[PET-OMat-S (machine-learned potential)] CaCr₂As₂ (#164) (remark: not the ground state; without LO-TO splitting): highest zone-center phonon frequency = 221 cm⁻¹
[r2SCAN meta-GGA] elpasolite Cs2LiLaCl6 (Fm-3m): formation energy = -2.46 eV per atom